## O vacancy with added H and F near the a-HfO₂/a-InGa₃Zn₂O₈ interface, 0.7 Å into the amorphous InGa3Zn2O8 from interface 1
HSE06 results
remark: one site in one model; one charge is only metastable; the passivant doesn't stay bonded at the defect; this method missed its lab check
Fermi level above the amorphous InGa₃Zn₂O₈ VBM at which charge states +2 and +1 have equal formation energy: 4.19 eV

## V_O near the a-Al₂O₃/a-InGa₃Zn₂O₈ interface, 2.6 Å into the amorphous InGa3Zn2O8 from interface 1, at a site bonded to 1 Ga + 2 Zn
r2SCAN results
remark: one site in one model; a metastable level in HSE06; the glass itself may hold the carrier; the same calculation in HSE06 missed its lab check
Fermi level above the amorphous InGa₃Zn₂O₈ VBM at which charge states +1 and 0 have equal formation energy: 1.20 eV